* α-cristobalite SiO2(101) with 4.9 single silanols per nm², band of the rock of CH3 bonded to C (mixed with the C-O stretch of O bonded to Al and C; the 2nd highest in wavenumber of 3 such; one mode per cell) at the reacting site after the step O-SiMe3* + AlMe2(OiPr) → O-AlMe(OiPr)* + SiMe4 (earlier: SiMe3(NMe2) binds at O-H and loses NMe2 as HNMe2), 1.6 nm² cell: PBEsol (remark: such values missed their lab check in r2SCAN+rVV10; the product may have lower forms) harmonic vibrational wavenumber ν̃ 1113 cm^-1